DFT results

## intermetallic Hf2RhZn (Fm-3m)
HSE06 hybrid DFT results
volume: 17.8 Å³ per atom